First-principles data

hexagonal PtPb (P63/mmc, #194) / vdW-DF-cx / cell length a 4.311 Å / lattice parameter c 5.494 Å [experiment: a = 4.25, c = 5.46 Å (NiAs type (B8))]